Crystal & Space group & Theory & Result \\
\hline
rhombohedral InOSc & No. 166 & r2SCAN meta-GGA & ε″ (interband, 3 eV) 9.4; ε″ (interband, 5 eV) 4.5 \\
trigonal AlCuHfNi & No. 164 & r2SCAN meta-GGA & ħω_p (intraband, unscreened) 3.68 eV; minimum Drude plasma frequency over polarization directions 2.52 eV; lowest bulk plasmon energy 15.35 eV; absorptance averaged over the solar spectrum in the opaque limit 49 %; visible light transmittance of a 10 nm film 25 %; bandwidth of hyperbolic dispersion 0.00 eV \\
monoclinic CuF7Li3 & No. 8 & r2SCAN meta-GGA & atomic volume 10.9 Å^3/atom \\
monoclinic AgCsF6Na & No. 5 & r2SCAN meta-GGA & hole mass mh at 18 degrees from [10−1] 15 m0; hole mass along the b-axis 34 m0 \\